Simulation summary

When Au1 Mn1 (R-3m, #166) is calculated with LDA (VWN) (remark: not the ground state; doubtful), the electronic density of states near the Fermi level (within about 0.2 eV) is 0.636 states/eV per atom and the near-EF spin polarization is -44.67 %. We ran r2SCAN meta-GGA on Ir1 Si1 (Pm-3m, #221) and found that its electronic density of states near the Fermi level (within about 0.2 eV) is 1.092 states/eV per atom and its mean Fermi speed is 3.461 10⁵ m/s. We ran WC on Au (Fm-3m, #225) and found that its electronic density of states near the Fermi level (within about 0.2 eV) is 0.285 states/eV per atom, its mean Fermi speed is 13.37 10⁵ m/s, its Hill shear modulus is 23.52 GPa, its Hill Young's modulus EH is 67.51 GPa, its single-crystal elastic constant C11 is 190.5 GPa and its single-crystal elastic constant C12 is 164.3 GPa. Measurements on Au (Fm-3m) find a shear modulus of 29 GPa, a Young's modulus of 82.7 GPa (fcc), a C11 of 186 GPa (single crystal, 298 K, adiabatic) and a C12 of 157 GPa (fcc). When Ba1 Cr2 S1 Sb2 (P4/mmm, #123) (in the unit cell of BaTi2Sb2S) is calculated with DFT (PBEsol), the electronic density of states near the Fermi level (within about 0.2 eV) is 0.439 states/eV per atom, the near-EF spin polarization is 45.10 % and the maximum local spin moment is 3.222 μB.